Simulation summary

We ran r²SCAN on the (010) surface of CoAl2Si2 in C2/m (3.7 Å film) and found that its D(E) averaged from about 0.2 eV below to about 0.2 eV above EF is 0.566 states/eV per atom.